Calculated properties

Task: estimate the HSE03 result for SnGeSb2SeTe4 in Cm (remark: doubtful: it includes the strain energy of another functional's geometry).
Answer: ΔH_mix relative to Ge₂Sb₂SeTe₄ (Cm) and Sn₂Sb₂SeTe₄ (Cm) 11.48 meV/atom

Q: What does WC give for Hf substituting for Na in NaFeAs in P4/nmm (1 in 8) (remark: doubtful: it includes the strain energy of another functional's geometry)?
A: The ΔE_sub is -0.14 eV.

Q: What does LDA give for the (11-20) facet of CuPt-ordered InAs₀.₅Sb₀.₅ in R3m (6.6 Å slab)?
A: The electron affinity is 4.81 eV.

Q: What does PBE+D3(BJ) give for a neutral S vacancy in Ga4Se3S in P3m1 (32-atom cell)?
A: The computed width of the largest electronic gap close to E_F is 0.386 eV and the computed energy gap between occupied and unoccupied states is 0.309 eV.

Task: estimate the PBEsol result for the neutral Va_As defect in tetragonal Ga₃AsSb₂ in I-4m2 (pure-element reservoirs, 30-atom supercell).
Answer: defect formation energy 2.95 eV

Q: What does r2SCAN give for the neutral Hᵢ defect in rhombohedral CaB₃C₃ in R3m (simulation box of 28 atoms)?
A: The D(E) averaged from about 0.4 eV below to about 0.4 eV above E_F is 0.227 states/eV per atom.

Task: estimate the PBEsol result for the neutral Va_C defect (next to 4 Nb and 2 Ti) in tetragonal TiNbC₂ in P4/mmm (simulation box of 32 atoms).
Answer: D(E) averaged from about 0.4 eV below to about 0.4 eV above E_F 0.288 states/eV per atom

Q: What does PBEsol give for the Sc_Hf defect (site 3 of 3) in trigonal Hf₃S₅Se in P3m1 (substitution level 1/12)?
A: The computed energy gap between occupied and unoccupied states is 0.000 eV.

Q: What does PBEsol give for the (110) facet of cubic NbCoPb in F-43m (4.2 Å slab)?
A: The computed electronic band gap is 0.00 eV.

Q: What does r2SCAN give for a thin film exposing the (110) face of KCl (approximately 11 Å thick)?
A: The E_vac − E_VBM is 6.05 eV.

Task: estimate the r2SCAN result for Al substituting for Bi in Rh2Bi in Fm-3m (1 in 8).
Answer: unit cell dimension a 6.113 Å, average bond length at the dopant site (8 nearest neighbors) 2.510 Å and change in average atomic volume -2.550 %

Task: estimate the SCAN result for rhombohedral Li₅Bi in R32.
Answer: D(E) averaged from about 0.4 eV below to about 0.4 eV above E_F 0.377 states/eV per atom